{"compound": "Si–N bond-breaking reaction between HF and SiF2-NH in the Si3N4 model ring SiF2NH(SiH2NH) under aqueous conditions", "system": "explicit solvation by 3 further H2O, 1 mol dm⁻³ etchant, by an associative mechanism", "method": "PBE0-D3(BJ)/SMD//B3LYP-D4", "remark": "this method missed its lab check; the change with temperature is unreliable; ωB97M-V's Si-N barriers are far below those from measured etch rates", "log10 k (Eyring, per bond, k in s⁻¹, 80 °C, 1 M etchant)": 6.6}
{"compound": "cleavage of the Si–O bond of SiF3-OH by H3PO4 in the presence of H3O⁺ in water", "system": "3 extra explicit H2O, [preassociated etchant] = 1 M, associative mechanism", "method": "r2SCAN-D4/SMD//B3LYP-D4", "remark": "this method missed its lab check; the change with temperature is unreliable", "per-bond log10 TST rate (rate in s⁻¹) for 1 M preassociated etchant at T = 80 °C": 3.4, "per-bond log10 TST rate (rate in s⁻¹) for 1 M preassociated etchant at T = 160 °C": 3.1}
{"compound": "aqueous oxidation of the Si-Sb bond of SiH2(OH)-SbH2 (a cluster model of antimony-doped silicon) by H2O2 with F⁻", "system": "3 additional explicit water molecules, 1 M preassociated etchant, stepwise oxidation", "method": "LC-ωPBE-D3(BJ)/SMD//B3LYP-D4", "remark": "this method missed its lab check; the change with temperature is unreliable", "per-bond log10 TST rate (rate in s⁻¹) for 1 M preassociated etchant at T = 80 °C": -2.2}
{"compound": "water-phase oxidation of Si-Si in the silicon model cluster Si(SiH3)2F-SiH3 by peroxyacetic acid with HF", "system": "3 additional explicit water molecules, 1 M preassociated etchant, stepwise oxidation", "method": "LC-ωPBE-D3(BJ)/SMD//B3LYP-D4", "remark": "this method missed its lab check; the change with temperature is unreliable", "per-bond log10 TST rate (rate in s⁻¹) for 1 M preassociated etchant at T = 80 °C": -3.5}
{"compound": "aqueous cleavage of the Si-O bond of Si(OH)3-OB(OH)3⁻ (a cluster model of borosilicate glass) by water (helped by NH3)", "system": "explicit solvation by 3 further H2O, 1 mol dm⁻³ etchant, by an associative mechanism", "method": "r2SCAN-D4/SMD//B3LYP-D4", "remark": "this method missed its lab check; the change with temperature is unreliable", "log10 k (Eyring, per bond, k in s⁻¹, 80 °C, 1 M etchant)": 3.6}
{"compound": "the aqueous cleavage of the Si-O bond of Si(OH)3-OSi(OH)2F (a cluster model of SiO2) by H3PO4", "system": "3 further explicit waters, etchant at 1 mol/L, associative path", "method": "ωB97M-V/C-PCM//B3LYP-D4", "remark": "this method missed its lab check; the change with temperature is unreliable", "log10 k (Eyring, per bond, k in s⁻¹, 80 °C, 1 M etchant)": -0.1, "log10 k (Eyring, per bond, k in s⁻¹, 160 °C, 1 M etchant)": 0.0}
{"compound": "the aqueous cleavage of the Si-N bond of Si(NHSiH3)2(NH2)-NH2 (a cluster model of silicon nitride) by two HF", "system": "3 further explicit waters, etchant at 1 mol/L, its parts already together, associative path", "method": "PBE0-D3(BJ)/SMD//B3LYP-D4", "remark": "this method missed its lab check; the change with temperature is unreliable; ωB97M-V's Si-N barriers are far below those from measured etch rates", "per-bond log10 TST rate (rate in s⁻¹) for 1 M preassociated etchant at T = 80 °C": 7.5}
{"compound": "Si-Si bond cleavage in SiF3-SiH2F (a cluster model of silicon) by HF in aqueous solution", "system": "explicit solvation by 3 further H2O, 1 mol dm⁻³ etchant, by an associative mechanism", "method": "ωB97M-V/C-PCM//B3LYP-D4", "remark": "this method missed its lab check; the change with temperature is unreliable", "log10 k (Eyring, per bond, k in s⁻¹, 80 °C, 1 M etchant)": -5.2}
{"compound": "Si–H bond of SiH2(GeH3)–H, a SiGe cluster model, cleaved by HF with H3O⁺ in water", "system": "direct reaction with 1 M pre-associated etchant without forming an adduct, 3 extra explicit solvent waters", "method": "DLPNO-CCSD(T)/CBS//B3LYP-D4 plus ωB97M-V/SMD solvation", "remark": "this method missed its lab check; the change with temperature is unreliable", "per-bond log10 TST rate (rate in s⁻¹) for 1 M preassociated etchant at T = 80 °C": -4.5}
{"compound": "the aqueous oxidation of the Si-H bond of Si(OH)-H on an edge of a ten-atom cage cut from silicon and capped with H, as on a (100) face (a cluster model of silicon) by H2O2 with F⁻", "system": "3 further explicit waters, etchant at 1 mol/L, its parts already together, multistep oxidation", "method": "ωB97M-V/C-PCM//B3LYP-D4", "remark": "this method missed its lab check; the change with temperature is unreliable", "per-bond log10 TST rate (rate in s⁻¹) for 1 M preassociated etchant at T = 80 °C": -1.5}
{"compound": "B–O bond cleavage in B(OH)2-OSi(OH)3 (a borosilicate glass cluster model) by HF2⁻ in aqueous solution", "system": "explicit solvation by 4 further H2O, 1 mol dm⁻³ etchant, by an associative mechanism", "method": "ωB97M-V/C-PCM//B3LYP-D4", "remark": "this method missed its lab check; the change with temperature is unreliable", "log10 k (Eyring, per bond, k in s⁻¹, 80 °C, 1 M etchant)": 5.3}
{"compound": "the aqueous cleavage of the Si-Ge bond of Si(OH)3-Ge(SiH3)3 (a cluster model of SiGe) by OH⁻", "system": "3 further explicit waters, etchant at 1 mol/L, associative path", "method": "LC-ωPBE-D3(BJ)/SMD//B3LYP-D4", "remark": "this method missed its lab check; the change with temperature is unreliable; ωB97M-V's barriers for Ge and SiGe are far above those from measured etch rates", "log10 k (Eyring, per bond, k in s⁻¹, 80 °C, 1 M etchant)": 4.1}
{"compound": "aqueous scission of the Si-Si bond in SiF2-Si by OH⁻ together with N(CH3)4⁺ on the edge of a 10-atom silicon cage terminated with H, a cluster model of Si (100)", "system": "3 extra explicit H2O, [preassociated etchant] = 1 M, associative mechanism", "method": "PBE0-D3(BJ)/SMD//B3LYP-D4", "remark": "this method missed its lab check; the change with temperature is unreliable; rough, as its top isn't a saddle", "per-bond log10 TST rate (rate in s⁻¹) for 1 M preassociated etchant at T = 80 °C": 5.2}
{"compound": "the aqueous cleavage of the Si-Si bond of Si(OH)3-SiH2SiH3 (a cluster model of silicon) by HF2⁻", "system": "3 further explicit waters, etchant at 1 mol/L, associative path", "method": "LC-ωPBE-D3(BJ)/SMD//B3LYP-D4", "remark": "this method missed its lab check; the change with temperature is unreliable", "log10 k (Eyring, per bond, k in s⁻¹, 80 °C, 1 M etchant)": 1.4}
{"compound": "the aqueous cleavage of the Si-N bond of Si(NHSiH3)(OH)2-NHSiH3 (a cluster model of silicon nitride) by F⁻ with NH4⁺", "system": "3 further explicit waters, etchant at 1 mol/L, its parts already together, associative path", "method": "LC-ωPBE-D3(BJ)/SMD//B3LYP-D4", "remark": "this method missed its lab check; the change with temperature is unreliable; ωB97M-V's Si-N barriers are far below those from measured etch rates", "per-bond log10 TST rate (rate in s⁻¹) for 1 M preassociated etchant at T = 80 °C": 4.2}
{"compound": "wet-chemical scission of the indium silicate model compound In(OH)2(H2O)–OSi(OH)3 at its In–O bond by aqueous H2O2 along a pathway that conserves the O–O bond", "system": "extra explicit waters: 3, etchant: 1 M, path: new group binds to the metal first", "method": "LC-ωPBE-D3(BJ)/SMD//B3LYP-D4", "remark": "this method missed its lab check; the change with temperature is unreliable; a structure keeps a stray imaginary mode; the metal has fewer neighbors than in many solids, so may react far more easily than its film; the metal may hold too few waters; ωB97M-V's barriers on metals are below measured ones; forms with a further bridge, which can be much lower, were left out", "log10 k (Eyring, per bond, k in s⁻¹, 80 °C, 1 M etchant)": 6.3}
{"compound": "acid-assisted hydrolytic rupture of the Si–Cl bond in Si(SiH3)3–Cl (a cluster mimicking halogen-etched silicon) by the H3O⁺ ion in aqueous media", "system": "1 extra explicit H2O, 1 M etchant, direct path, no adduct", "method": "r2SCAN-D4/SMD//B3LYP-D4", "remark": "this method missed its lab check; the change with temperature is unreliable; rough, as its top isn't a saddle; with so few waters the barrier may be far off", "log10 k (Eyring, per bond, k in s⁻¹, 80 °C, 1 M etchant)": -6.3, "log10 k (Eyring, per bond, k in s⁻¹, 160 °C, 1 M etchant)": -4.1}
{"compound": "aqueous-phase Si–O bond cleavage of Si(NH2)3–OSiH3 (silicon oxynitride cluster) involving two HF", "system": "3 extra explicit H2O, [preassociated etchant] = 1 M, associative mechanism", "method": "r2SCAN-D4/SMD//B3LYP-D4", "remark": "this method missed its lab check; the change with temperature is unreliable; probably overstates the barrier, as another protonated group would leave first", "per-bond log10 TST rate (rate in s⁻¹) for 1 M preassociated etchant at T = 80 °C": 2.3}
{"compound": "the aqueous cleavage of the Sn-N bond of SnF3-NHSn(OH)3 (a cluster model of the oxidised surface of a nitride of Sn) by HF2⁻", "system": "3 further explicit waters, etchant at 1 mol/L, a path on which the metal first binds the new group", "method": "r2SCAN-D4/SMD//B3LYP-D4", "remark": "this method missed its lab check; the change with temperature is unreliable; the metal has fewer neighbors than in many solids, so may react far more easily than its film; the metal may hold too few waters; ωB97M-V's barriers on metals are below measured ones; forms with a further bridge, which can be much lower, were left out", "log10 k (Eyring, per bond, k in s⁻¹, 80 °C, 1 M etchant)": -3.5}
{"compound": "Si–Si bond scission by OH⁻ in water for the silicon model cluster Si(SiH3)(OH)2–SiH3", "system": "explicit solvation by 6 further H2O, 1 mol dm⁻³ etchant, by an associative mechanism", "method": "r2SCAN-D4/SMD//B3LYP-D4", "remark": "this method missed its lab check; the change with temperature is unreliable", "log10 k (Eyring, per bond, k in s⁻¹, 80 °C, 1 M etchant)": 4.4}
{"compound": "wet etching of the B-O bond of [BF3-OSiH3]⁻ by water (cluster model of borosilicate glass)", "system": "3 additional explicit water molecules, pure water, direct pathway without an adduct", "method": "r2SCAN-D4/SMD//B3LYP-D4", "remark": "this method missed its lab check; the change with temperature is unreliable", "log10 of the pseudo-first-order Eyring rate constant per bond in s⁻¹ at 80 °C in pure water": -9.9, "log10 of the pseudo-first-order Eyring rate constant per bond in s⁻¹ at 160 °C in pure water": -6.8}
{"compound": "the aqueous cleavage of the Hf-O bond of Hf(OH)3-OHf(OH)3 (a cluster model of HfO2) by H3PO4", "system": "3 further explicit waters, etchant at 1 mol/L, a path on which the metal first binds the new group", "method": "r2SCAN-D4/SMD//B3LYP-D4", "remark": "this method missed its lab check; the change with temperature is unreliable; the metal has fewer neighbors than in many solids, so may react far more easily than its film; the metal may hold too few waters; ωB97M-V's barriers on metals are below measured ones; forms with a further bridge, which can be much lower, were left out", "log10 k (Eyring, per bond, k in s⁻¹, 80 °C, 1 M etchant)": 5.7}
{"compound": "OH⁻-mediated Si–O bond scission in the SiO2 model cluster Si(OSiH3)(OH)2-OSiH3 in water", "system": "no explicit water beyond the model, etchant concentration 1 mol·L⁻¹, associative mechanism", "method": "r2SCAN-D4/SMD//B3LYP-D4", "remark": "this method missed its lab check; the change with temperature is unreliable; with so few waters the barrier may be far off", "log10 k (Eyring, per bond, k in s⁻¹, 80 °C, 1 M etchant)": 4.0}
{"compound": "aqueous Al-P scission with HBr as the etching species (AlCl2(H2O)-PH2 cluster for AlP)", "system": "route starting with metal binding of the new group, in 1 M pre-associated etchant with 3 extra explicit solvent waters", "method": "LC-ωPBE-D3(BJ)/SMD//B3LYP-D4", "remark": "this method missed its lab check; the change with temperature is unreliable; the metal has fewer neighbors than in many solids, so may react far more easily than its film; the metal may hold too few waters; ωB97M-V's barriers on metals are below measured ones", "per-bond log10 TST rate (rate in s⁻¹) for 1 M preassociated etchant at T = 80 °C": 6.2}
{"compound": "In–O bond cleavage in the indium silicate cluster model [In(OH)3–OSi(OH)3]⁻ by aqueous HCl", "system": "route starting with metal binding of the new group, in 1 M pre-associated etchant with 3 extra explicit solvent waters", "method": "r2SCAN-D4/SMD//B3LYP-D4", "remark": "this method missed its lab check; the change with temperature is unreliable; the metal has fewer neighbors than in many solids, so may react far more easily than its film; the metal may hold too few waters; ωB97M-V's barriers on metals are below measured ones; forms with a further bridge, which can be much lower, were left out", "per-bond log10 TST rate (rate in s⁻¹) for 1 M preassociated etchant at T = 80 °C": 9.9}
{"compound": "aqueous Si-O scission with HF as the etching species (SiF3-OSi(OH)3 cluster for SiO2)", "system": "explicit solvation by 2 further H2O, 1 mol dm⁻³ etchant, by an associative mechanism", "method": "DLPNO-CCSD(T)/CBS//B3LYP-D4 plus ωB97M-V/SMD solvation", "remark": "this method missed its lab check; the change with temperature is unreliable", "log10 k (Eyring, per bond, k in s⁻¹, 80 °C, 1 M etchant)": 3.6}
{"compound": "reaction of the F⁻ anion with GeH2(OH)–SnH3 (model compound for GeSn) that cleaves the Ge–Sn linkage in water", "system": "adduct-free direct pathway, 1 M etchant, 3 added explicit waters", "method": "PBE0-D3(BJ)/SMD//B3LYP-D4", "remark": "this method missed its lab check; the change with temperature is unreliable", "log10 k (Eyring, per bond, k in s⁻¹, 80 °C, 1 M etchant)": -7.0}
{"compound": "aqueous cleavage of the Al-O bond of Al(OH)2(H2O)-OSi(OH)3 (a cluster model of a silicate of Al) by two HF", "system": "route starting with metal binding of the new group, in 1 M pre-associated etchant with 3 extra explicit solvent waters", "method": "r2SCAN-D4/SMD//B3LYP-D4", "remark": "this method missed its lab check; the metal has fewer neighbors than in many solids, so may react far more easily than its film; the metal may hold too few waters; ωB97M-V's barriers on metals are below measured ones; forms with a further bridge, which can be much lower, were left out", "per-bond log10 TST rate (rate in s⁻¹) for 1 M preassociated etchant at T = 25 °C": 5.7}
{"compound": "H3PO4-promoted hydrolysis of the boron–nitrogen bond of B(NH2)2-NHB(NH2)2, a cluster model of BN, in water", "system": "explicit solvation by 3 further H2O, 1 mol dm⁻³ etchant, by an associative mechanism", "method": "PBE0-D3(BJ)/SMD//B3LYP-D4", "remark": "this method missed its lab check; the change with temperature is unreliable; probably overstates the barrier, as another protonated group would leave first", "log10 k (Eyring, per bond, k in s⁻¹, 80 °C, 1 M etchant)": 3.3, "log10 k (Eyring, per bond, k in s⁻¹, 160 °C, 1 M etchant)": 5.1}
{"compound": "Ge–O scission by HF2⁻(aq) in the Ge(OH)3-OSiH3 cluster representing the oxide of SiGe", "system": "no explicit water beyond the model, etchant concentration 1 mol·L⁻¹, associative mechanism", "method": "r2SCAN-D4/SMD//B3LYP-D4", "remark": "this method missed its lab check; the change with temperature is unreliable; with so few waters the barrier may be far off", "log10 k (Eyring, per bond, k in s⁻¹, 80 °C, 1 M etchant)": 8.8}
{"compound": "Si–Si bond scission by OH⁻ in water for the silicon model cluster SiH(SiH3)2–SiH3", "system": "no explicit water beyond the model, etchant concentration 1 mol·L⁻¹, associative mechanism", "method": "DLPNO-CCSD(T)/CBS//B3LYP-D4 plus ωB97M-V/SMD solvation", "remark": "this method missed its lab check; the change with temperature is unreliable; with so few waters the barrier may be far off", "log10 k (Eyring, per bond, k in s⁻¹, 80 °C, 1 M etchant)": 6.9}
{"compound": "the aqueous cleavage of the Sn-O bond of Sn(OH)3-OSn(OH)3 (a cluster model of SnO2) by HF2⁻", "system": "2 further explicit waters, etchant at 1 mol/L, a path on which the metal first binds the new group", "method": "r2SCAN-D4/SMD//B3LYP-D4", "remark": "this method missed its lab check; the change with temperature is unreliable; the metal has fewer neighbors than in many solids, so may react far more easily than its film; the metal may hold too few waters; ωB97M-V's barriers on metals are below measured ones; forms with a further bridge, which can be much lower, were left out", "log10 k (Eyring, per bond, k in s⁻¹, 80 °C, 1 M etchant)": 4.4}